Calculated properties

With r2SCAN+rVV10 shifted to the HSE06 gap, we obtain for C3H8N2O6Zn (space group P212121) a refractive index n_a at 589 nm of 1.53, an index of refraction for b-polarized light (589 nm) of 1.55 and a RI at 589 nm (along c) of 1.56.
With r2SCAN shifted to the HSE06 gap, we obtain for BaCu2F8 (space group P-1) a n(589 nm) at 24° from the a axis of 1.68, an index of refraction at 589 nm for light polarized 13° from the c-axis of 1.74 and a refractive index at 589 nm for light polarized at 13° to b of 1.76.
Calculations on FrRbVS3 (space group C2/m) with r2SCAN+rVV10 shifted to the HSE06 gap yield an index of refraction for b-polarized light (589 nm) of 2.03, a n(589 nm) at 12° from the a axis of 2.27 and an index of refraction at 589 nm for light polarized 50° from the c-axis of 2.52.
Calculations on C12H36Br8N6O2Pd3 (space group P-1) with r2SCAN+rVV10 shifted to the HSE06 gap yield a refractive index at 589 nm for light polarized at 15° to b of 1.84, an index of refraction at 589 nm for light polarized 49° from the c-axis of 1.88 and a n(589 nm) at 44° from the a axis of 1.95.